{"formula": "Mo6PtAl", "sg": "P-4m2, no. 115", "case": "neutral interstitial oxygen, 32-atom cell", "xc": "vdW-DF-C09", "density of states N(E) averaged over approximately E_F ± 0.4 eV [states/eV per atom]": 0.662}
{"formula": "rhombohedral perovskite lanthanum aluminium oxide", "case": "substitutional indium on the aluminum site, 1 in 8", "xc": "r2SCAN meta-GGA", "length of lattice vector a [Å]": 5.443, "lattice parameter c [Å]": 13.25, "avg. dopant–NN distance (6 neighbors) [Å]": 2.086, "ΔV/V (per-atom volumes) [%]": 3.869}
{"formula": "Cs2NaTiBr6", "sg": "Fm-3m", "case": "(110) surface, 7.7 Å film", "xc": "r2SCAN meta-GGA", "nearest-neighbor distance averaged over all atoms [Å]": 2.842, "separation of the film's two opposite outermost atomic planes [Å]": 7.350, "smallest interatomic separation [Å]": 2.486}
{"formula": "LaScNi2Si2", "sg": "P-3m1, no. 164", "case": "(11-20) surface plane, 8.2 Å film", "xc": "DFT (PBEsol)", "γ_surf [J/m^2]": 1.73}
{"formula": "Y2CI2", "sg": "P-3m1, no. 164", "case": "neutral yttrium vacancy, 45-atom cell", "xc": "TPSSh", "calculated largest eigenvalue gap in the neighborhood of the Fermi level [eV]": 0.683, "calculated energy gap between occupied and unoccupied states [eV]": 0.232, "total spin magnetic moment of the cell [μ_B]": 1}
{"formula": "Mo2Ga2C", "sg": "P63/mmc, no. 194", "case": "substitutional aluminum on the molybdenum site, 25% Al", "xc": "r2SCAN meta-GGA", "length of lattice vector a [Å]": 2.991, "lattice parameter c [Å]": 18.32, "avg. dopant–NN distance (3 neighbors) [Å]": 2.035, "ΔV/V (per-atom volumes) [%]": -1.544}
{"formula": "FeCo5Ni2", "sg": "I4/mmm, no. 139", "case": "(100) surface plane, 3.5 Å film", "xc": "WC", "remark": "doubtful", "spin polarisation near the Fermi level [%]": -80.12}
{"formula": "Nb5Ge2Sb", "sg": "Fmmm", "case": "As substituting for Sb, 1 in 4", "xc": "PET-OMat-S (machine-learned potential)", "substitutional energy [eV]": -0.69}
{"formula": "LiYbCu2P2", "sg": "P-3m1, no. 164", "case": "(10-10) surface plane, 6.8 Å film", "xc": "HSE06 hybrid DFT", "remark": "doubtful: it includes the strain energy of another functional's geometry", "γ_surf [J/m^2]": 1.48}
{"formula": "Ga3P2As", "sg": "P3m1, no. 156", "case": "substitutional tin on the gallium site (site 2 of 6), 1 in 24", "xc": "r²SCAN+D3(BJ)", "remark": "doubtful: it includes the strain energy of another functional's geometry", "substitutional energy [eV]": 1.86}
{"formula": "MgY3O", "sg": "C2/m, no. 12", "case": "substitutional boron on the oxygen site, 1 in 7", "xc": "DFT (PBEsol)", "density of states N(E) averaged over approximately E_F ± 0.4 eV [states/eV per atom]": 0.844}
{"formula": "KNaSmNbO5", "sg": "P4/nmm", "xc": "PBEsol+SOC", "remark": "doubtful", "largest on-site spin moment [μ_B]": 4.947, "maximum absolute m_orb over all atomic sites [μ_B]": 1.756}
{"formula": "ordered Hf0.25Zr0.75Re2", "sg": "P3m1, no. 156", "xc": "AM05", "calculated energy band gap [eV]": 0.00}
{"formula": "AlNbCN", "sg": "P3m1, no. 156", "xc": "r2SCAN meta-GGA", "density of states N(E) averaged over approximately E_F ± 0.4 eV [states/eV per atom]": 0.459}
{"formula": "SrCu3O4", "sg": "P4/mmm, no. 123", "xc": "HSE06 hybrid DFT", "largest on-site spin moment [μ_B]": 0.758}
{"formula": "LuSF", "sg": "R-3m", "case": "(11-20) surface, 7.8 Å film", "xc": "DFT (PBEsol)", "ionization potential [eV]": 5.51}
{"formula": "lutetium stannate", "sg": "Fd-3m, no. 227", "xc": "DFT (PBEsol)", "50th-percentile optical transition energy [eV]": 8.535}
{"formula": "La2BiO2", "sg": "I4/mmm", "case": "Ti substituting for La, 1 in 10", "xc": "r²SCAN-L", "remark": "doubtful: it includes the strain energy of another functional's geometry", "substitutional energy [eV]": 2.55}
{"formula": "quaternary Heusler TiFeCoSn", "xc": "OFR2", "density of states N(E) averaged over approximately E_F ± 0.2 eV [states/eV per atom]": 0.569, "Fermi velocity averaged over the Fermi surface [10⁵ m/s]": 2.603, "spin polarisation near the Fermi level [%]": 55.64, "largest on-site spin moment [μ_B]": 1.009}
{"formula": "HfTiZn2", "sg": "Fm-3m", "xc": "r2SCAN meta-GGA", "length of lattice vector a [Å]": 6.411}
{"formula": "Zr6RuTe2", "sg": "P31m, no. 157", "case": "substitutional phosphorus on the tellurium site, 1 in 6", "xc": "r²SCAN+SOC", "density of states N(E) averaged over approximately E_F ± 0.4 eV [states/eV per atom]": 0.730}
{"formula": "CoPt2Ni9", "sg": "P-3m1, no. 164", "xc": "r²SCAN+rVV10", "formation enthalpy [eV atom⁻¹]": -0.06}
{"formula": "ikunolite (Bi4S3)", "case": "neutral bismuth self-interstitial, 28-atom cell", "xc": "r²SCAN+D3(BJ)", "density of states N(E) averaged over approximately E_F ± 0.4 eV [states/eV per atom]": 0.186}
{"formula": "Pt4Cu5", "sg": "I4/mmm, no. 139", "case": "(001) surface plane, 7.6 Å film", "xc": "HSE06 hybrid DFT", "remark": "doubtful: it includes the strain energy of another functional's geometry", "γ_surf [J/m^2]": 1.77}